{"compound": "amorphous SiO2 with 4.1 OH per nm²", "system": "reaction O-H* + SiMe3(OMe) → O-SiMe2(OMe)* + CH4 (first ligand exchange), 1.45 nm² cell", "method": "rev-vdW-DF2//r²SCAN+rVV10", "remark": "not checked against measurements; one patch of a glass that a learned potential made; the reference surface relaxed to a lower form", "adsorption energy of the reactant before it reacts (negative values mean binding) [eV]": -0.96, "energy of reaction between isolated reactants and isolated products [eV]": -1.55, "reaction energy ΔE, separated reactants → separated products, at the most favorable site found [eV]": -2.01, "reaction energy to the adsorbed product state, referenced to the separated reactants, before desorption [eV]": -1.79, "desorption energy of the volatile product [eV]": 0.24}